Computed values

HISS predicts that a vacancy of O next to interstitial H in HfZrO4 (space group Pc) (on the O site with 2 Hf + 1 Zr neighbours at a mean 2.11 Å, net spin 0 μB at charge +3 and 1 μB at charge +2) (remark: one charge is never the lowest (negative U); the pair isn't bound at some charges) has a mass-weighted displacement ΔQ between the charge states (+3/+2) of 3.60 amu^½ Å and a largest displacement of an atom between the charge states (+3/+2) of 0.23 Å. a mean-field microkinetic model on r²SCAN+rVV10//rev-vdW-DF2 (worse than guessing on published processes) predicts that thermal ALD of Ni on Ni(111) from Ni(tmeda)Cl2, then HCHO (doses: 10 Pa for 2 s then 100 Pa for 10 s, with 5 s purges, tmeda: tetramethylethylenediamine) (remark: this model missed its lab check; the model has no sink for the precursor's carbon, so any that stays limits growth; the precursor may be bound too weakly, as this method favours another spin; no growth of Ni; that may be false, as this functional puts deposition too far uphill) has a net Ni growth per cycle (200 °C) of 0.00 atoms/nm². RPBE//r²SCAN+rVV10 gives the etch step (*Si)3CF + HF(g) → (*Si)2CHF + *SiF (HF breaking the C-Si back bond) on 4H-SiC(000-1), with one F on each top C atom (0.98 nm² cell) (remark: r2SCAN+rVV10 missed its lab check on barriers; on the hexagonally stacked one of this polytype's two terraces; other bonds change too) an activation barrier (from the adsorbed state) of 3.52 eV, a transition-state energy (relative to the separated reactants) of 3.56 eV, a reverse barrier of 0.72 eV and an overall barrier (largest rise from any state to a later one) of 3.56 eV. r2SCAN gives Sb on Ge's site next to interstitial O in diamond-cubic Ge (space group Fd-3m) (at the measured lattice, charge +1) a Bader charge of Ge (one atom 1.7 Å from the defect's centre) of 0.58 e, a Bader charge of Ge (one atom 2.8 Å from the defect's centre) of 0.02 e, a Bader charge of Ge (one atom 3.0 Å from the defect's centre) of 0.01 e, a Bader charge of Ge (one atom 3.2 Å from the defect's centre) of 0.56 e, a Bader charge of Ge (one atom 3.5 Å from the defect's centre) of -0.01 e and a Bader charge of Ge (mean over 2 atoms 3.6 Å from the defect's centre) of 0.01 e. HSE06 gives the Ge_Si–K_i center in alpha-quartz SiO2 (space group P3221, no. 154) (charge 0, spin 1/2, about C1 symmetry, nucleus: Si with 4 O at 1.60 to 1.65 Å, 3.3 Å from the atom with the most spin) (remark: this charge is never the stable one) a net spin on the atom (in its Voronoi cell) of 0.004 electrons, a net s spin on the atom (in its PAW sphere) of 0.001 electrons, a net p spin on the atom (in its PAW sphere) of 0.001 electrons and a net d spin on the atom (in its PAW sphere) of 0.001 electrons. rev-vdW-DF2 predicts that the band of the symmetric C-H stretch of CH2 bonded to C and Zn (one mode per cell) at the reacting site after the step O-H* + ZnEt2 → O-ZnEt* + C2H6 on amorphous InGaZnO4 with 6.9 OH per nm² (1.2 nm² cell) (remark: such values missed their lab check in r2SCAN+rVV10; one small patch, and a learned potential made the glass; the product may have lower forms) has a harmonic wavenumber of 2943 cm-1. ωB97X-D3(BJ) predicts that the transition state of the gas-phase protolysis Al(CH3O)(CH3)2 + CH3OH → Al(CH3O)2(CH3) + CH4 (singlet path) has a magnitude of the imaginary frequency of 1277 cm-1, a Al-H distance (additional bond between the two reactants) of 1.80 Å, a Al-H Mayer bond order (additional bond between the two reactants) of 0.14 and a total Hirshfeld charge on the first reactant's atoms of -0.03 e. RPBE//rev-vdW-DF2 gives Al(CH3)3 adsorbed on the Cl-precovered (6.6 nm⁻²), Al/Co-terminated CoAl(110) surface (A = 0.91 nm²) (remark: the same calculation in rev-vdW-DF2 missed its lab check on clean surfaces) an adsorption energy (negative if bound) of 0.19 eV. ωB97M-V/SMD//B3LYP-D4 predicts that Nb-N scission by HF at an oxidized Nb nitride surface (aqueous, cluster model NbO(OH)2-NHNbO(OH)2) (3 extra explicit H2O, [etchant] = 1 M, incoming ligand coordinates to the metal first) (remark: this method missed its lab check; the metal has fewer neighbors than in many solids, so may react far more easily than its film; the metal may hold too few waters; ωB97M-V's barriers on metals are below measured ones; forms with a further bridge, which can be much lower, were left out) has a gas-phase electronic part of the Gibbs energy barrier at 25 °C of -8.9 kJ/mol, a continuum solvation part of the Gibbs energy barrier at 25 °C of 51.8 kJ/mol, a zero-point part of the Gibbs energy barrier at 25 °C of -12.1 kJ/mol, a thermal enthalpy part of the Gibbs energy barrier at 25 °C of 0.3 kJ/mol and an entropic (-TΔS) part of the Gibbs energy barrier at 25 °C of -1.8 kJ/mol. HSE06 (relaxed in HSE06) predicts that (O2)_i in amorphous In–Ga–Zn–O (In:Ga:Zn = 4:1:1) (void-adjacent site average) (remark: a learned potential made the glass; not checked against measurements; it may sooner change its charge at most sites; a lower hop is often missed; one hop doesn't show how mobile it is; the sites that gave a value needn't be typical) has a lowest single-hop barrier (charge 0, O2 moves to another place) of 1.72 eV. r²SCAN+rVV10 on rev-vdW-DF2 geometries gives an ordered monolayer of the amine C12H27N (R-NH2 → RNH2*, R = dodecyl) on bare CoSi2(111), ending in a Si-Co-Si trilayer (5.47 molecules per nm², 2 per cell) (remark: not checked against measurements; not every molecule is bonded to the surface) a reaction energy per molecule (from the uncoated surface and the gas, negative if favourable) of -1.21 eV. r²SCAN on HSE06 geometries gives the F_O–La_Hf center in monoclinic HfO2 (space group P21/c, no. 14) (charge +1, spin 1/2, on the O site with 3 Hf at a mean 2.08 Å, about C1 symmetry, nucleus: Hf with 7 O at 2.03 to 2.23 Å, 3.11 Å from the atom with the most spin) a net spin on the atom (in its Voronoi cell) of -0.004 electrons. HSE06 on r²SCAN geometries gives a metal with a share of the trapped electrons at an O vacancy (charge 0) in In-Ga-Zn oxide (amorphous, 3:2:1 metal atomic ratio) (remark: such values missed their lab check; a learned potential made the glass) a size of the quadrupole coupling C_Q of ⁶⁷Zn (mean over 5 sites where that is Zn) of 21.4 MHz, a size of the quadrupole coupling C_Q of ⁶⁷Zn (lowest of 5 sites where that is Zn) of 11.5 MHz, a size of the quadrupole coupling C_Q of ⁶⁷Zn (highest of 5 sites where that is Zn) of 28.3 MHz and a scatter (1σ) of the size of the quadrupole coupling C_Q of ⁶⁷Zn (over 5 sites where that is Zn) of 6.4 MHz. transition-state theory with Eckart tunneling on ωB97M-V//ωB97X-D3(BJ) predicts that the gas-phase ligand-exchange reaction V(N(CH3)2)4 + AlH3 → VH(N(CH3)2)3 + AlH2(N(CH3)2) (remark: not checked against measurements; overstated, as the saddle lies below the reactants; the pair may be trapped as a complex) has a log10 of the reaction probability per collision (100 °C, high-pressure limit) of -1.5, a log10 of the reaction probability per collision (200 °C, high-pressure limit) of -1.9, a log10 of the reaction probability per collision (300 °C, high-pressure limit) of -2.2 and a log10 of the reaction probability per collision (400 °C, high-pressure limit) of -2.3. r2SCAN gives the C_As–V_As center in AlAs (charge +2, Cs symmetry, local vibrational mode: the 5th highest of 8, mostly of atoms other than the defect's C, in a phonon gap) (remark: the structure may be metastable in r2SCAN) a share of the mode's kinetic energy (on an Al 2.03 Å from the defect's C, the higher in share of 2 such) of 0.27, a share of the mode's kinetic energy (on an Al 2.03 Å from the defect's C, the lower in share of 2 such) of 0.26, a share of the mode's kinetic energy (on an Al 2.04 Å from the defect's C) of 0.09, a share of the mode's kinetic energy (on an Al 1.95 Å from the defect's C) of 0.04 and a share of the mode's kinetic energy (on a nearby As) of 0.03. r2SCAN gives an O atom (bonded to 3 In and 1 Zn; 2.90 Å from the defect) at interstitial H (charge -1; as a hydroxyl; nearest metals Zn at 2.4 Å, Ga at 2.4 Å, In at 2.6 Å, In at 2.8 Å and Zn at 3.0 Å) in In-Ga-Zn oxide (amorphous, 2:1:3 metal atomic ratio) (remark: not checked against measurements; a learned potential made the glass; metals trap two of the electrons, and in HSE06 such forms are almost never as stable as charge +1; without the cell's charged background, about 0.2 eV higher per unit of positive charge; with the core hole its sign may differ) an initial-state O 1s binding-energy shift (relative to its element's mean in the defect-free film) of 0.45 eV and an initial-state O 1s binding-energy shift (relative to the same atom without the defect) of 0.08 eV.